Simulation summary

According to transition-state theory on PBEsol with r2SCAN+rVV10's prefactor, a manganese adatom on silver (110) (remark: the same calculation in r2SCAN+rVV10 missed its lab check on barriers; the prefactor is assumed, and may be tenfold off) has an exchange rate per path with a surface atom at 25 °C of 9.3e+08 s⁻¹, an exchange rate per path with a surface atom at 100 °C of 4.3e+09 s⁻¹, an exchange rate per path with a surface atom at 250 °C of 2.4e+10 s⁻¹ and an exchange rate per path with a surface atom at 400 °C of 6.4e+10 s⁻¹.
At the transition-state theory on RPBE with r2SCAN+rVV10's prefactor level, a silver adatom on copper (110) (remark: the same calculation in r2SCAN+rVV10 missed its lab check on barriers; the prefactor is assumed, and may be tenfold off) shows an exchange rate per path with a surface atom at 25 °C of 350000 s⁻¹, an exchange rate per path with a surface atom at 100 °C of 7.7e+06 s⁻¹, an exchange rate per path with a surface atom at 250 °C of 2.6e+08 s⁻¹ and an exchange rate per path with a surface atom at 400 °C of 1.8e+09 s⁻¹.
At the transition-state theory on r2SCAN+rVV10 level, the Co monomer on Al(111) with a quarter of the first-layer atoms replaced by In (remark: not checked against measurements; the adatom is metastable, as it's lower once it enters or rearranges the surface; functionals disagree on its spin; the added element's arrangement is assumed; the prefactor is assumed, and may be tenfold off) shows an exchange rate per path with a surface atom at 25 °C of 240 s⁻¹, an exchange rate per path with a surface atom at 100 °C of 27000 s⁻¹, an exchange rate per path with a surface atom at 250 °C of 5.7e+06 s⁻¹ and an exchange rate per path with a surface atom at 400 °C of 1.1e+08 s⁻¹.
According to transition-state theory on RPBE, a single Si adatom on Ni(100) (remark: the same calculation in r2SCAN+rVV10 missed its lab check on barriers; the prefactor is assumed, and may be tenfold off) has an exchange rate per path with a surface atom at 25 °C of 14 s⁻¹, an exchange rate per path with a surface atom at 100 °C of 3100 s⁻¹, an exchange rate per path with a surface atom at 250 °C of 1.5e+06 s⁻¹ and an exchange rate per path with a surface atom at 400 °C of 4.7e+07 s⁻¹.
According to transition-state theory on PBEsol with r2SCAN+rVV10's prefactor, a germanium adatom on magnesium (0001) (remark: the same calculation in r2SCAN+rVV10 missed its lab check on barriers; the prefactor is assumed, and may be tenfold off) has an exchange rate per path with a surface atom at 25 °C of 1.9e+06 s⁻¹, an exchange rate per path with a surface atom at 100 °C of 3.2e+07 s⁻¹, an exchange rate per path with a surface atom at 250 °C of 8.2e+08 s⁻¹ and an exchange rate per path with a surface atom at 400 °C of 5e+09 s⁻¹.
According to transition-state theory on r2SCAN+rVV10, a platinum adatom on zinc (0001) (remark: this method missed its lab check on barriers; the adatom is metastable, as it's lower once it enters or rearranges the surface; the prefactor is assumed, and may be tenfold off) has an exchange rate per path with a surface atom at 25 °C of 5200 s⁻¹, an exchange rate per path with a surface atom at 100 °C of 430000 s⁻¹, an exchange rate per path with a surface atom at 250 °C of 7.3e+07 s⁻¹ and an exchange rate per path with a surface atom at 400 °C of 1.3e+09 s⁻¹.
According to transition-state theory on PBEsol with r2SCAN+rVV10's prefactor, the W monomer on Mo(110) with a quarter of the first-layer atoms replaced by Ru (remark: not checked against measurements; the added element's arrangement is assumed; the prefactor is assumed, and may be tenfold off) has an exchange rate per path with a surface atom at 25 °C of 4.1e-17 s⁻¹, an exchange rate per path with a surface atom at 100 °C of 2.4e-11 s⁻¹, an exchange rate per path with a surface atom at 250 °C of 9.3e-05 s⁻¹ and an exchange rate per path with a surface atom at 400 °C of 0.41 s⁻¹.
At the transition-state theory on r2SCAN+rVV10 level, one W adatom on the Au(111) surface biaxially compressed by 3% (remark: not checked against measurements; a lower site may have been missed; the adatom is metastable, as it's lower once it enters or rearranges the surface; the prefactor is assumed, and may be tenfold off) shows an exchange rate per path with a surface atom at 25 °C of 4.8e+06 s⁻¹, an exchange rate per path with a surface atom at 100 °C of 6.3e+07 s⁻¹, an exchange rate per path with a surface atom at 250 °C of 1.2e+09 s⁻¹ and an exchange rate per path with a surface atom at 400 °C of 6.1e+09 s⁻¹.